Simulation summary

We ran r2SCAN meta-GGA on Nᵢ in monoclinic hafnium oxide (overall spin moment 1 μB when the defect charge is 0, 0 μB when it is -1) (remark: such energies were too low in their lab check) and found that its vertical emission energy if radiative (electron capture at charge 0) is 1.07 eV and its vertical photoionization energy (electron release from charge -1) is 4.10 eV.